DFT results

Task: estimate the r²SCAN result for SrCe2O4 [Cmcm, no. 63].
Answer: bulk modulus 98 GPa

Q: What does r²SCAN give for NaLaGd6Zr2N10 [P-6m2]?
A: The bulk modulus is 142 GPa.

Task: estimate the r²SCAN+rVV10 result for WMoN4H4 [P-6m2, no. 187].
Answer: bulk modulus 100 GPa

Q: What does r²SCAN+rVV10 give for Cs2Ge2SiO7 [Cc, no. 9]?
A: The bulk modulus is 56 GPa.